Calculated properties

orthorhombic AgAlSe2 in Ama2, No. 40 was studied in hybrid DFT (HSE06) (remark: doubtful: it includes the strain energy of another functional's geometry), where its energy of formation equals -0.68 eV/atom.
tetragonal Al3NiCu2 in P4mm, No. 99 was studied in DFT-LDA (remark: doubtful: it includes the strain energy of another functional's geometry), where its energy of formation equals -0.34 eV/atom.
Ru2Ag2Co in R3m was studied in MACE-MPA-0 (machine-learned potential), where its energy of formation equals 0.29 eV/atom.
Within hybrid DFT (HSE06), tetragonal La2Zn5Ga3 in P-4m2, No. 115 is found to have an energy of formation of -0.50 eV/atom.